With HSE06, we obtain for a phosphorus atom occupying a carbon lattice site adjacent to a scandium atom occupying a silicon lattice site in 4H-carborundum [P63mc] (4H polytype, charge +1, spin 1/2, on the quasi-cubic site of C and the quasi-cubic site of Si, about Cs symmetry, nucleus: Si with 4 C at 1.87 to 1.89 Å, 4.48 Å from the atom with the most spin, mean of 2 alike) (remark: the isotropic part lacks core polarization) a ²⁹Si Fermi contact term of -6.04 MHz and an anisotropic HF interaction constant b for ²⁹Si (defined by A∥ = a + 2b) of -2.52 MHz.